Computed values

LiCuInAlSe4 (No. 82) | vdW-DF3-opt2 | conduction-band effective mass 0.14 m_0
Cs2LiSb (No. 216) | TASK | conduction-band effective mass 0.24 m_0